DFT results

At the SevenNet-0 (machine-learned potential) level, tin monoxide [No. 31] (remark: doubtful: it includes the strain energy of another functional's geometry) shows an E − E(Cmc21) of -36.50 meV per atom.